Calculated properties

We ran r²SCAN+rVV10 on a vacuum-separated ZrO2 (010) slab containing 6 cation planes and constructed from the non-centrosymmetric orthorhombic structure (space group Pca2_1) (polar axis: c, surface substitution: O by NH, 2 per face, cell area: 27 Å²) (remark: not checked against measurements) and found that its distance between cation planes 1 and 2, counting inward from the surface (average of top and bottom faces) is 2.197 Å, its distance between cation planes 2 and 3, counting inward from the surface (average of top and bottom faces) is 2.702 Å and its distance between cation planes 3 and 4, counting inward from the surface (average of top and bottom faces) is 2.337 Å.
When Mo(HI)(NH)(ads) on β-Mo2N(001) (Mo/N-term.) is calculated with rev-vdW-DF2, the d_min(Mo_ads-Mo_surf) is 2.40 Å, the d(N_ads–Mo_surf), shortest is 2.14 Å, the Mo-I bond length of the adsorbed species is 2.77 Å, the I-H bond length of the adsorbed species is 1.72 Å, the Mo-N bond length of the adsorbed species is 1.93 Å and the N-H bond length of the adsorbed species is 1.02 Å.
When the reaction [C5H7O2]* + Hf(NMe2)4 → NMe2* + [C5H7O2]Hf(NMe2)3* (Hf(NMe2)4 = tetrakis(dimethylamido)hafnium) at a full inhibitor layer of acetylacetone (enol) (bound by Hacac + OH* → C5H7O2* + H2O; 3.3 per nm²) on amorphous HfO2 with 6.7 OH per 100 Å² of surface (in-plane cell area 1.19 nm², pressure of the gas 10 Pa) is calculated with transition-state theory on rev-vdW-DF2//r²SCAN+rVV10 (remark: not checked against measurements; from a constrained structure, not a true saddle; one patch of a glass that a learned potential made; with estimated vibrations), the Arrhenius activation energy of the reaction from the adsorbed state at 250 °C is 2.22 eV, the lg(k/s⁻¹) for the reaction starting from the adsorbed state, 250 °C is -12.7 and the log10 γ (γ = reaction probability per collision) at 250 °C is -26.8.
We ran HSE06-D3(BJ)//r²SCAN+rVV10 on the reaction Si-H* + ZrCl4 → Si-Cl* + ZrHCl3 (ligand's swap with surface hydrogen) on H-saturated Si(100)-2×1 (two H per dimer, one on each Si) (A_cell = 1.18 nm²) (remark: its k-points omit Γ, so the gap may be too wide) and found that its vacuum-referenced LUMO level of the slab after the step and desorption of any gaseous product is -3.61 eV.
When gaseous MnMe(CO)2⁺ (sextet, cation of: dicarbonyl(methyl)manganese) is calculated with ωB97X-D3(BJ), the Hirshfeld charge on Mn is 0.61 e, the Hirshfeld fragment charge of the CH3 ligand is -0.12 e, the Hirshfeld fragment charge of each CO ligand is 0.25 e, the Hirshfeld spin population on the Mn atom is 4.72, the Hirshfeld spin population ρ_s(CH₃) is 0.12 and the Hirshfeld spin per CO is 0.08.
We ran transition-state theory on HSE06-D3(BJ)//r²SCAN+rVV10 on MoCl5 adsorbed on a full inhibitor layer of methanesulfonic acid (bound by MeSO3H + OH* → CH3SO3* + H2O; 3.4 per nm²) on amorphous SiO2 with 4.1 OH per 100 Å² of surface (in-plane cell area 1.45 nm²) (remark: not checked against measurements; one patch of a glass that a learned potential made; the slab has a lower form; with estimated vibrations) and found that its molecular desorption activation energy from the local Arrhenius slope at 400 °C is 0.75 eV, its log10 of the rate coefficient for molecular desorption in s⁻¹ at 250 °C is 10.3, its log10 of the rate coefficient for molecular desorption in s⁻¹ at 400 °C is 12.0 and its log10 of the rate coefficient for molecular desorption in s⁻¹ at 550 °C is 13.0.
When boron at the Σ3 (111) coherent twin boundary with a [1-10] tilt axis in fcc rhodium (interstitially segregated, 5.33 solute atoms per square nanometre) is calculated with DFT (r2SCAN) (remark: the solute's site lies off the boundary plane), the smallest distance between an boron atom and any rhodium atom is 2.04 Å, the Bader charge on the boron solute is 0.30 e and the expansion normal to the boundary relative to the clean boundary is 0.30 Å.
We ran hybrid DFT (HSE06) on Co on Ga's site in GaAl7N8 (Cm) (an ordered alloy, with the pure elements as reservoirs) (remark: a hybrid suits this metal reservoir poorly; not checked against measurements) and found that its formation energy (E_F = E_g/2) is 1.51 eV, its thermodynamically stable charge state at E_F = E_VBM + E_g/2 is -1 e, its formation energy (charge +1, Fermi level at VBM) is 1.58 eV, its formation energy (charge 0, Fermi level at VBM) is 2.08 eV and its formation energy (charge -1, Fermi level at VBM) is 4.12 eV.
When the reaction [CH2O3S]H* + RuO4 → [CH2O3S]ORuO2(OH)* at a full inhibitor layer of methanesulfonic acid (bound by MeSO3H → CH3SO3* + ½ H2; 5.4 per nm²) on Cu(111) (clean surface) (in-plane cell area 1.48 nm²) is calculated with r²SCAN+rVV10 (remark: not checked against measurements; the reference layer relaxed to a lower form), the ΔE, separated reactants → adsorbed products is -1.19 eV.
When a lone Ir adatom on W(110) with 0.5 ML of O preadsorbed at threefold hollows in a (2×1) pattern (reactive adsorption included) is calculated with r²SCAN+rVV10 (remark: this method missed its lab check; it reacts with the surface, and a lower structure may well be missing), the adsorption energy relative to the isolated gas-phase atom (positive = exothermic) is 6.21 eV.
We ran transition-state theory on ωB97M(2)//ωB97M-V on the gas-phase reaction BH2(OMe) → BH3 + HCHO (remark: not checked against measurements; the saddle lies below the separated products) and found that its base-10 logarithm of the high-pressure limiting rate constant (in s⁻¹) at 200 °C is -12.6, its base-10 logarithm of the high-pressure limiting rate constant (in s⁻¹) at 300 °C is -7.9 and its base-10 logarithm of the high-pressure limiting rate constant (in s⁻¹) at 400 °C is -4.6.
We ran r²SCAN+rVV10 on w-AlN:B with B at 20.8% of cation sites (zero external stress, single Al38B10N48 SQS cell, lowest-lying free (unconstrained) switching path found, 48-f.u. cell) and found that its volume per cation at the transition state is 19.08 Å^3, its c/a ratio in the transition-state geometry is 1.629 and its theoretical VBM–CBM gap (at the transition state) is 4.6 eV.
We ran DD-PBE0 on HSE06 geometries on a vacancy of In in InGaZnO4 (P2/m) (Ga and Zn ordered in rows, charge -1, spin 1, on the In site with 6 O at a mean 2.19 Å, about C2h symmetry, nucleus: In with 6 O at 2.15 to 2.21 Å, 3.82 Å from the atom with the most spin, mean of 2 alike) (remark: this charge is never the stable one; the isotropic part lacks core polarization) and found that its Fermi contact hyperfine parameter a of ¹¹⁵In is -1.15 MHz and its ¹¹⁵In dipolar hyperfine coupling T (A∥ = A_iso + 2T) is 0.20 MHz.
When H2O adsorbed on bare Ag(111) (coverage 0.87 per nm², intact) is calculated with r²SCAN+rVV10, the surface deformation energy is 0.01 eV, the adsorbate strain energy (distortion/interaction analysis) is 0.00 eV, the interaction energy between the deformed adsorbate and the deformed surface is -0.36 eV, the nonlocal vdW term of the adsorption energy is -0.12 eV, the ZPE change on adsorption is 0.05 eV and the highest-frequency harmonic mode of the adsorbate is 3828 cm⁻¹.
We ran ωB97M-V/SMD//B3LYP-D4 on the Si(OSiH3)F2-OSiH3 cluster model of SiO2 at the first transition state of silicon–oxygen bond scission by NH2O⁻ in water (3 further explicit waters, etchant at 1 mol/L, associative path; at this point: Si-O forms and H transfer) and found that its Si-O Wiberg bond order (bond to the leaving group) is 0.75, its IAO partial charge of the central Si is 2.02 e, its IAO atomic charge on the departing O atom is -1.02 e and its Wiberg index for the partially formed Si-O bond is 0.20.
We ran transition-state theory on r²SCAN-D4//PBE0-D3(BJ) on the gas-phase reaction Sn(NMe2)4 → SnH(NMe2)3 + MeN=CH2 (remark: not checked against measurements) and found that its base-10 logarithm of the high-pressure limiting rate constant (in s⁻¹) at 200 °C is -9.1, its base-10 logarithm of the high-pressure limiting rate constant (in s⁻¹) at 300 °C is -5.0 and its base-10 logarithm of the high-pressure limiting rate constant (in s⁻¹) at 400 °C is -2.2.
We ran PBEsol on r²SCAN+rVV10 geometries on free-standing wz-ZnO(10-10) (bulk space group P6_3mc, thickness of 6 cation layers) (2×1 lateral supercell (A = 34 Å²), top and bottom surfaces each carrying 2 HF) (remark: not checked against measurements; sensitive to the arrangement of H) and found that its absolute vacuum-level difference between the two surfaces is 0.01 eV.
We ran r²SCAN+rVV10 on a surface O atom (bonded to 5 Mg, and to Al of the adsorbate; 0.2 Å above the adsorbate-free surface's top heavy atom) beside intact adsorbed AlMe3 on clean MgO(100) (adsorbed at a surface density of 0.71 × 10¹⁴ per cm²) and found that its shortest O-Mg bond distance is 2.18 Å, its length of the longest oxygen–magnesium bond is 2.37 Å and its O–Al bond length to the adsorbate is 1.86 Å.
We ran CCSD(T)//ωB97X-D3(BJ) on gaseous MoF4Cl2 (name: dichlorotetrafluoromolybdenum) (remark: not checked against measurements) and found that its first vertical ionization energy is 12.33 eV and its IP_ad is 11.00 eV.
When Al migration by the vacancy mechanism in NbN (P-6m2) (on N's site, paired with a vacancy of N, rich limits set by the pure elements or spontaneous vacancies, ignoring other compounds) is calculated with optB86b-vdW on r²SCAN geometries (remark: the same calculation in r2SCAN missed its lab check; an upper bound; diffusion in real samples may be far faster), the activation energy for diffusion including vacancy formation in the niobium-rich limit is 4.62 eV and the activation energy for diffusion including vacancy formation in the nitrogen-rich limit is 7.29 eV.
When the surface reaction CHNH2_ads → CHNH_ads + H_ads on single-crystal Mo(110) is calculated with r²SCAN+rVV10//rev-vdW-DF2 (remark: the same calculation in rev-vdW-DF2 missed its lab check), the activation energy from the adsorbed reactant is 0.76 eV.
We ran r²SCAN-D4/SMD//B3LYP-D4 on F⁻-induced Si–Si bond breaking in water at a SiHF-Si edge position of the H-passivated Si10 cage mimicking Si(100) (extra explicit waters: 3, etchant: 1 M, mechanism: associative) (remark: this method missed its lab check; no saddle was found, so a constrained structure stands in for it) and found that its ΔG(TS2, Si–Si cleavage) vs. separated reactants at 25 °C is 47.9 kJ mol⁻¹.
We ran CCSD(T)//ωB97X-D3(BJ) on the electron-induced cleavage of a free MoCl(NH2) molecule into neutral MoCl, the NH2⁺ fragment ion and 2 outgoing electrons (remark: not checked against measurements) and found that its thermodynamic energy threshold E_thr at 0 K is 14.57 eV.
We ran transition-state theory on r²SCAN+rVV10 on the reaction BH* → B* + H* (decomposition of an adsorbed fragment; the group's H moves to a surface Ge atom that is three or more bonds from its site) bridging neighbouring atoms of two dimers in one row (Ge and Ge) on (001)-(2×1) surface of Si with a Ge surface layer one atom thick, clean away from the reaction site (in-plane supercell area 2.36 nm²) (remark: this method missed its lab check on barriers; a lower path may exist; a spin crossing wasn't calculated; a state with two lone dangling bonds may have a lower, spin-polarized form; the reference surface relaxed to a lower form; the surface rearranged as it relaxed) and found that its log10 of the rate coefficient for crossing the barrier, in s⁻¹, at 400 °C is -5.1, its log10 of the rate coefficient for crossing the barrier, in s⁻¹, at 600 °C is -0.8, its log10 of the rate coefficient for crossing the barrier, in s⁻¹, at 800 °C is 1.9 and its log10 of the rate coefficient for crossing the barrier, in s⁻¹, at 1000 °C is 3.8.